DFT results

Crystal  System  Method  Remark  Ligand uptake energy (negative = exothermic) [eV]
fluorinated m-ZrO<sub>2</sub>(-111) with 18.0 F/nm²  reaction Zr(acac)3* + F* + Sn(acac)2(g) → Zr(acac)4* + SnF(acac)(g) at a top Zr atom (originally bonded to 6 F; already out on the surface, 6.4 Å from its lattice site), in a rebuilt form of the surface, 1.33 nm² cell  r²SCAN+rVV10  not checked against measurements; a state may be metastable; crowded by its periodic images; the surface has many rebuilt forms, and lower ones may exist; the surface is metastable, as it has a lower form  0.43
α-AlF3(01-12) at its sixfold site  reaction Al* + F* + Hacac(g) → Al(acac)* + HF(g) at a top Al atom (originally bonded to 6 F), 1.92 nm² cell  ωB97M-V//r²SCAN+rVV10  not checked against measurements  -1.33
β-ZrF<sub>4</sub>(100) slab with one ZrF<sub>4</sub> unit added  reaction Zr* + F* + SiI4(g) → ZrI* + SiFI3(g) at the added Zr atom (originally bonded to 6 F), 1.54 nm² cell  ωB97M-V//r²SCAN+rVV10  not checked against measurements  -0.17
(01-12) GaF<sub>3</sub> at the fivefold site  reaction Ga* + NMe3(g) → Ga(NMe3)* at a top Ga atom (originally bonded to 5 F), 2.01 nm² cell  HSE06-D3(BJ)//r²SCAN+rVV10  not checked against measurements  -1.86